First-principles data

compound; system; functional; remark; intrinsic Ec from the steepest slope of the path (forward) [MV/cm]; Ec (intrinsic, max. path slope, backward) [MV/cm]
polar orthorhombic (Pca21) Hf0.5Zr0.5O2 with N on 3.12% of the anion sites and compensating vacancies on 1.56% of the O sites; (001) film at 0% biaxial strain, one quasi-random Hf16Zr16O61N2 cell, uniform polarization reversal with oxygen crossing the cation planes, through Pbcm; r²SCAN+rVV10; "this method missed its lab check; real films switch at far lower fields"; 17.7; 16.8